Calculated properties

Formula, Case, Functional, Remark, Result
•Si≡O_3 centre near the polar-face 4H-SiC/SiO2 interface, "4.6 Å into the amorphous SiO2 from interface 1, the Si face, (0001), of 4H-SiC against SiO2, total charge 0, reaction: Si• + H2 → Si-H + H", HSE06 + transition-state theory with a kT/h prefactor, one path at one site in one model; this method missed its lab check, "decadic logarithm of the forward rate constant in 1/s, corrected for zero-point energy, at 125 °C 8.5; decadic logarithm of the forward rate constant in 1/s, corrected for zero-point energy, at 400 °C 10.5"
Si dangling bond (three O back bonds) near the SiO2/Si(001) interface (model 2), "2.6 Å into the amorphous SiO2 from interface 1, total charge 0, reaction: Si-H + HF → Si-F + H2", r²SCAN+rVV10 + transition-state theory with a kT/h prefactor, one path at one site in one model; not checked against measurements, "decadic logarithm of the forward rate constant in 1/s, corrected for zero-point energy, at 125 °C -4.6; decadic logarithm of the forward rate constant in 1/s, corrected for zero-point energy, at 400 °C 2.8; zero-point-corrected log10 of the reverse reaction rate in s⁻¹ at 125 °C -23.0; zero-point-corrected log10 of the reverse reaction rate in s⁻¹ at 400 °C -8.1"
"unbroken, regular Zn-O bond in the vicinity of the a-SiO2-on-a-InGaZnO4 interface (model no. 2)", "0.1 Å into the amorphous SiO2 from interface 1, total charge 0, reaction: Zn-O + HF → Zn-F + H-O", r²SCAN+rVV10 + transition-state theory with a kT/h prefactor, one path at one site in one model; may include a change elsewhere in the stack; not checked against measurements, "decadic logarithm of the forward rate constant in 1/s, corrected for zero-point energy, at 125 °C 7.5; decadic logarithm of the forward rate constant in 1/s, corrected for zero-point energy, at 400 °C 9.9; zero-point-corrected log10 of the reverse reaction rate in s⁻¹ at 125 °C 1.2; zero-point-corrected log10 of the reverse reaction rate in s⁻¹ at 400 °C 6.2"